Simulation summary

- AuCuSn2 (P-3m1): revPBE+D3(BJ) volume 20.1 Å³ per atom
- PF5 (P63/mmc), +2.25% shear strain between [1-100] and [0001]: PBEsol+D3(BJ) energy relative to the unstrained cell 0.087 meV/atom, shear stress 0.092 GPa